DFT results

Calculations on [RuF(OH)(H2O)4]2+ = [RuF(OH)2(H2O)3]+ + H+ (aqueous) with ωB97M-V/C-PCM//B3LYP-D4 with no outer waters and a literature proton hydration energy (remark: the same calculation in ωB97M-V/SMD missed its lab check) yield a −log₁₀ K_a (T = 25 °C) of -18.7. Calculations on the formation of the [Zn(C3H2O4)(OH)(H2O)3]⁻ anion by H⁺ release from aqueous [Zn(C3H2O4)(H2O)4] (ligand, in any protonation state: malonate) with ωB97M-V/SMD//B3LYP-D4 with no outer waters and a literature proton hydration energy (remark: this method missed its lab check; the method's mean absolute error on like measurements is 4.1 log units) yield a −log₁₀ K_a (T = 25 °C) of 12.0 and a standard molar Gibbs energy of reaction at 25 °C of 68.7 kJ/mol. Calculations on the aqueous-phase H⁺ dissociation step from C3H5O3⁻ to C3H4O3²⁻ (ligand, in any protonation state: L-lactate) with ωB97M-V/C-PCM//B3LYP-D4 with no outer waters and a literature proton hydration energy (remark: the same calculation in ωB97M-V/SMD missed its lab check) yield a −log₁₀ K_a (T = 25 °C) of 33.6. With r2SCAN-D4/SMD//B3LYP-D4 with no outer waters and a literature proton hydration energy, we obtain for the acid–base equilibrium [In(C3H4N2)(H2O)5]³⁺ ⇌ H⁺ + [In(C3H4N2)(OH)(H2O)4]²⁺ in aqueous medium (ligand, in any protonation state: imidazole) (remark: the same calculation in ωB97M-V/SMD missed its lab check; the method's mean absolute error on like measurements is 4.0 log units) a −log₁₀ K_a (T = 25 °C) of 0.1. With ωB97M-V/SMD//B3LYP-D4 with 12 explicit outer waters, we obtain for the reaction [MoOF(OH)3]⁻ + H2O ⇌ [MoOF(OH)4]²⁻ + H⁺ in aqueous solution (remark: this method missed its lab check; the method's mean absolute error on like measurements is 1.6 log units) a −log₁₀ K_a (T = 25 °C) of 8.2 and a standard molar Gibbs energy of reaction at 25 °C of 46.7 kJ/mol. Calculations on the formation of the [Co(OH)4(H2O)2]⁻ anion by H⁺ release from aqueous [Co(OH)3(H2O)3] with ωB97M-V/SMD//B3LYP-D4 with 12 explicit outer waters plus a DLPNO-CCSD(T) correction found without them (remark: the same calculation in ωB97M-V/SMD missed its lab check; the method's mean absolute error on like measurements is 1.9 log units; a large T1 diagnostic) yield a −log₁₀ K_a (T = 25 °C) of 11.6. With LC-ωPBE-D3(BJ)/SMD//B3LYP-D4 with no outer waters and a literature proton hydration energy, we obtain for the dissociation of [Ba(NH3)(H2O)8]²⁺ into [Ba(NH3)(OH)(H2O)6]⁺, H2O and H⁺ in water (remark: the same calculation in ωB97M-V/SMD missed its lab check; the method's mean absolute error on like measurements is 4.1 log units) a −log₁₀ K_a (T = 25 °C) of 15.8. Calculations on the aqueous equilibrium [Ti(C2H3O2)(OH)3(H2O)] + H2O ⇌ [TiO(C2H3O2)(OH)2(H2O)2]⁻ + H⁺ (ligand, in any protonation state: acetate) with ωB97M-V/SMD//B3LYP-D4 with 12 explicit outer waters plus a DLPNO-CCSD(T) correction found without them (remark: the same calculation in ωB97M-V/SMD missed its lab check; the method's mean absolute error on like measurements is 1.9 log units) yield a −log₁₀ K_a (T = 25 °C) of 2.7. Calculations on the aqueous equilibrium [WO2(C2H4O2)(OH)2(H2O)] ⇌ [WO2(C2H3O2)(OH)2(H2O)]⁻ + H⁺ (ligand, in any protonation state: acetate) with ωB97M-V/C-PCM//B3LYP-D4 with no outer waters and a literature proton hydration energy (remark: the same calculation in ωB97M-V/SMD missed its lab check) yield a −log₁₀ K_a (T = 25 °C) of 0.0. Calculations on the aqueous equilibrium [VO2(H3PO4)(H2O)3]⁺ ⇌ [VO2(H2PO4)(H2O)3] + H⁺ (ligand, in any protonation state: phosphate) with PBE0-D3(BJ)/SMD//B3LYP-D4 with 12 explicit outer waters (remark: the same calculation in ωB97M-V/SMD missed its lab check; the method's mean absolute error on like measurements is 2.2 log units; a species often fell apart among outer waters) yield a −log₁₀ K_a (T = 25 °C) of -2.4. Calculations on the formation of the [Cu(OH)3(H2O)2]⁻ anion by H⁺ release from aqueous [Cu(OH)2(H2O)3] with ωB97M-V/SMD//B3LYP-D4 with 12 explicit outer waters (remark: this method missed its lab check; the method's mean absolute error on like measurements is 1.6 log units) yield a −log₁₀ K_a (T = 25 °C) of 10.3 and a standard molar Gibbs energy of reaction at 25 °C of 59.0 kJ/mol. With ωB97M-V/SMD//B3LYP-D4 with 12 explicit outer waters plus a DLPNO-CCSD(T) correction found without them, we obtain for the formation of the [Cu(C5H7O2)(OH)]⁻ anion by H⁺ release from aqueous [Cu(C5H7O2)(H2O)] (ligand, in any protonation state: acetylacetonate) (remark: the same calculation in ωB97M-V/SMD missed its lab check; the method's mean absolute error on like measurements is 1.9 log units) a −log₁₀ K_a (T = 25 °C) of 8.9. Calculations on the aqueous equilibrium [RuF5(H2O)]²⁻ ⇌ [RuF5(OH)]³⁻ + H⁺ with PBE0-D3(BJ)/SMD//B3LYP-D4 with 12 explicit outer waters (remark: the same calculation in ωB97M-V/SMD missed its lab check; the method's mean absolute error on like measurements is 2.2 log units) yield a −log₁₀ K_a (T = 25 °C) of 9.6. Calculations on H⁺ release from aqueous [Ti(OH)2(H2O)4]⁺ to form dissolved [Ti(OH)3(H2O)3] with ωB97M-V/C-PCM//B3LYP-D4 with no outer waters and a literature proton hydration energy (remark: the same calculation in ωB97M-V/SMD missed its lab check) yield a −log₁₀ K_a (T = 25 °C) of 6.8. Calculations on the ionization equilibrium [Ge(C3H2O4)(OH)3(H2O)]⁻ ⇌ H⁺ + [Ge(C3H2O4)(OH)4]²⁻ in water (ligand, in any protonation state: malonate) with LC-ωPBE-D3(BJ)/SMD//B3LYP-D4 with no outer waters and a literature proton hydration energy (remark: the same calculation in ωB97M-V/SMD missed its lab check; the method's mean absolute error on like measurements is 4.1 log units) yield a −log₁₀ K_a (T = 25 °C) of 6.9. With ωB97M-V/SMD//B3LYP-D4 with 12 explicit outer waters plus a DLPNO-CCSD(T) correction found without them, we obtain for H⁺ release from aqueous [Y(OH)2(H2O)5]⁺ to form dissolved [Y(OH)3(H2O)4] (remark: the same calculation in ωB97M-V/SMD missed its lab check; the method's mean absolute error on like measurements is 1.9 log units) a −log₁₀ K_a (T = 25 °C) of 11.1.